When the (3-1-21) facet of Os4GeSi3 in R3 is calculated with r2SCAN (remark: may be polar), the surface energy is 2.26 J/m².
We ran r2SCAN on PaOs2Si2 in I4/mmm and found that its shear modulus is 110 GPa and its Young's modulus is 281 GPa.